DFT results

At the r2SCAN+rVV10 level, the reaction C2H2(g) → C2H2* (addition to dangling bonds; one C atom bonds to each site) at the two atoms of one dimer (bare Si and bare Si) on otherwise Cl-covered Si(001)-2×1 (2.36 nm² cell) shows a change in the cell's outward dipole (at the transition state, from the surface before the step) of 0.33 e Å and a change in the cell's outward dipole (with the products adsorbed, from the surface before the step) of 0.20 e Å. According to r2SCAN+rVV10, the etch step H(g) → H (on the site's neighbour Ge), with the surface's Ge-Ge parted (the first reaction of H• near the Ge-Ge back bond of (*Ge)2GeH2; once the site has reacted with 1 H2) on (2×1)-reconstructed Ge(100) surface with each dimer atom capped by a single H (1.28 nm² slab model) has a change in the cell's outward dipole (with the products adsorbed, from the surface before the step) of -0.06 e Å. At the r2SCAN+rVV10 level, the etch step F2(g) → F (on 1 Cu) + F (on 3 Cu), with the surface's Cu-Cu and Cu-Cu formed, and Cu-Cu and Cu-Cu parted (F2 breaking its F-F bond) on clean Cu2O(111) (1.24 nm² slab model) (remark: a state is metallic, and so sensitive to the k-mesh; the surface is metastable, as it has a lower form) shows a change in the cell's outward dipole (with the products adsorbed, from the surface before the step) of -0.42 e Å. According to r2SCAN+rVV10, the etch step (*O)3SiCl + HF(g) + HF(g) → (*O)2SiClF + *OH + HF(g) (HF breaking the Si-O back bond, with a second HF as the proton's relay) on Cl-terminated α-cristobalite SiO2(101) (4.9 Cl nm⁻²) (1.63 nm² slab model) has a change in the cell's outward dipole (after the step, with any gaseous product gone, from the surface before the step) of 0.06 e Å.